Computed values

HSE06 on r²SCAN geometries predicts that the twin lamella three spacings thick on (111) in C (Fd-3m, no. 227) (both interfaces combined, period 49 Å) (remark: not checked against measurements) has a calculated band gap without the fault of 5.296 eV.

DFT-r2SCAN predicts that the inclusion of four hexagonally stacked layers on (111) in GaN (F-43m, no. 216) (both interfaces combined, period 49 Å) (remark: not checked against measurements) has a calculated band gap without the fault of 2.183 eV.

HSE06 on r²SCAN geometries gives the inclusion of four hexagonally stacked layers on (111) in GaP (F-43m) (both faces together, repeated every 50 Å) (remark: not checked against measurements) a calculated band gap without the fault of 2.258 eV.

TASK on r²SCAN geometries gives the prismatic stacking fault on (11-20) in SiC (P63mc) (with a shift of 1/2[1-101], repeated every 31 Å) (remark: not checked against measurements) a calculated band gap without the fault of 3.053 eV.